First-principles data

We ran r²SCAN, with HSE06's ε∞ on CuV2O6 (P-1) and found that its highest Γ-point phonon frequency including LO–TO splitting is 1017 cm^-1.